Simulation summary

Crystal; Symmetry; Theory; Result
Cr4AsP3; Pmm2; r2SCAN; bulk modulus B 107 GPa
Sr₉Co₂Mn₅O₂₁; C2/c; r2SCAN+U; "Pugh's ratio B/G 1.84; compressional wave velocity 6.09 km/s; vt 3.42 km/s; average speed of sound 3.80 km/s; Debye temperature 483 K; κL,min 1.3 W/(m K)"